First-principles data

crystal & symmetry & case & theory & r$_{min}$(S–Al), charge state q = 0 [Å] & Δr(S) from the lattice site, q = 0 [Å] \\
\hline
YAG (Y3Al5O12) & Ia-3d & S on O's site & DFT-HSE06 & 2.12 & 0.23 \\
wurtzite aluminum nitride & P6$_{3}$mc & S incorporated on the N sublattice (SN) & DFT-HSE06 & 2.22 & 0.11 \\